{"compound": "amorphous oxide with a metal composition of In:Ga:Zn = 1:3:6", "system": "Ga atom (bonded to 4 O; 3.88 Å from the defect) at interstitial H (charge -1; as a hydroxyl; nearest metals Zn at 2.4 Å, Zn at 2.4 Å, Ga at 2.6 Å, In at 2.7 Å and Ga at 3.0 Å)", "method": "r²SCAN", "remark": "such values missed their lab check; a learned potential made the glass; metals trap two of the electrons, and in HSE06 such forms are almost never as stable as charge +1; includes a lasting rearrangement of the glass", "C_Q (e²qQ/h) of ⁷¹Ga [MHz]": 13.2, "asymmetry parameter η of the electric field gradient tensor": 0.25}
{"compound": "reaction chd* → cyclo[CH2CHCHCHCHCH]* + H* on Rh(111) precovered with 1.9 (EtCp) per nm²", "system": "1.57 nm² cell, chd: 1,3-cyclohexadiene", "method": "RPBE//rev-vdW-DF2", "remark": "the clean surface's cell may differ in width; the clean surface's value is doubtful", "change in apparent activation energy relative to the clean surface, both measured from the gas phase [eV]": 0.62}
{"compound": "Si0.5Ge0.5(100), with OH on each dimer's Si and H on its Ge, on alternate sides of the row", "system": "Si atom (in H2ISi; bonded to 2 H and I, and to Ge of the surface) of reacted SiH2I2 (split into H2ISi (on Ge) and I (on Si)), coverage 0.82 per nm²", "method": "r²SCAN ΔSCF on r²SCAN+rVV10 geometries", "remark": "not checked against measurements; one random arrangement of the alloy; other products may be lower", "Si 2p3/2 core-level shift (CLS) referenced to Si with 2 H and 2 I neighbors in the free SiH2I2 molecule [eV]": -2.81, "initial-state term of the Si 2p3/2 BE shift against Si with bonds to 2 H and 2 I in SiH2I2 vapour [eV]": -0.91, "final-state (relaxation) contribution to the Si 2p3/2 binding-energy shift vs Si bound to 2 H and 2 I in gaseous SiH2I2 [eV]": -1.90}
{"compound": "ligand redistribution NbH3F2(g) + SiH4(g) → NbH4F(g) + SiH3F(g)", "method": "PW6B95-D3(BJ)//ωB97X-D3(BJ)", "remark": "not checked against measurements", "heat of reaction ΔH at 298 K [kJ mol⁻¹]": 107.3}
{"compound": "silicon–oxygen bond rupture by F⁻ in water for the SiF3–OSn(OH)3 cluster representing tin silicate", "system": "associative pathway, 3 additional explicit waters, etchant concentration 1 mol/L", "method": "ωB97M-V/C-PCM//B3LYP-D4", "remark": "this method missed its lab check; includes the metal's uptake of water; the metal may hold too few waters; forms with a further bridge, which can be much lower, were left out", "Gibbs free energy of the third intermediate (adduct) relative to the separated reactants at 25 °C [kJ mol⁻¹]": -87.8, "G_rel of the 4th intermediate (adduct, 25 °C, separated reactants as reference) [kJ mol⁻¹]": -84.6, "ΔG of TS5 (Si–O cleavage) vs. separated reactants at 25 °C [kJ mol⁻¹]": -55.4, "Gibbs free energy of the product complex relative to the separated reactants at 25 °C [kJ mol⁻¹]": -63.1}
{"compound": "net deposition reaction WBr5 (g) + 5⁄2 CH3CH2OH (g) -> W (s) + 5⁄2 CH3CHO (g) + 5 HBr (g)", "method": "RPBE//rev-vdW-DF2", "remark": "this method missed its lab check, putting depositions too far uphill", "reaction energy from total electronic energies [eV]": 2.69, "Gibbs free energy change at 200 °C for gaseous reactants and products each at 1 bar [eV]": -0.70, "Gibbs free energy change at 300 °C for gaseous reactants and products each at 1 bar [eV]": -1.25, "Gibbs free energy change at 400 °C for gaseous reactants and products each at 1 bar [eV]": -1.81}
{"compound": "a single Ni adatom on Cu(100) under 1.5% of biaxial compression", "method": "r²SCAN+rVV10", "energy change for site exchange with a surface atom [eV]": -0.419}
{"compound": "amorphous oxide with a metal composition of In:Ga:Zn = 3:2:1", "system": "In atom (bonded to 5 O and 1 H; to 6 O without the defect; 1.86 Å from the defect) at interstitial H (charge -1; as H on metal; nearest metals Zn at 1.6 Å, In at 1.9 Å, In at 2.8 Å, Ga at 3.1 Å and In at 3.4 Å)", "method": "HSE06 on r²SCAN geometries", "remark": "such values missed their lab check, which had only other elements; a learned potential made the glass; usually not the lowest form at this charge; includes a lasting rearrangement of the glass", "¹¹⁵In quadrupolar coupling constant C_Q [MHz]": 251}